GGA-PBE run on monoclinic ClI3Tl2Zn (No. 4) (remark: doubtful: the cell and its end members may not have kept one structure) finished: energy relative to the composition-weighted average of Tl2ZnI4 and Tl2ZnCl4 in their P21 forms = 1.807 meV per atom